Simulation summary

* H-covered GaN(000-1), neutral Sc atom on Ga's site, H on three top atoms in four, 1.05 nm² cell: r2SCAN+rVV10 QTAIM charge of the Sc atom in the second atomic layer 1.91 e, Bader atomic charge of Sc in the fourth atomic layer from the surface 1.91 e, Bader charge of the Sc atom in the sixth atomic layer 1.90 e
* CH₃CH(CH₃)OH* dissociation to CH₃C(CH₃)OH* and H* on the Mo(110) surface at a Cp precoverage of 2.3 nm⁻², surface cell area 1.75 nm²: harmonic transition-state theory on RPBE//rev-vdW-DF2 (remark: any barrier to entering the layer is left out; may be too fast, as any rise to the separated fragments isn't counted) log10 γ (reaction probability per gas-phase collision with the surface, no blocking by the layer, 300 °C) -18.6